Computed values

O vacancy with added N near the amorphous SiO2/amorphous InGaZnO4 interface (model 2), within non-crystalline InGaZnO4, 2.3 Å from interface no. 1 by TASK (remark: one site in one model; the glass itself may hold the carrier; includes a wider rearrangement of the stack; an unsure charge correction; the same calculation in HSE06 missed its lab check) => (+3/+2) charge transition level above the a-InGaZnO4 VBM 0.42 eV
N substituting for O near the a-Al2O3/a-InGaZnO4 interface, within non-crystalline InGaZnO4, 2.5 Å from interface no. 1 by TASK (remark: one site in one model; the glass itself may hold the carrier; a nearby site is lower; a lower state of another sort isn't counted; includes a wider rearrangement of the stack; the same calculation in HSE06 missed its lab check) => (+2/+1) charge transition level above the a-InGaZnO4 VBM 0.69 eV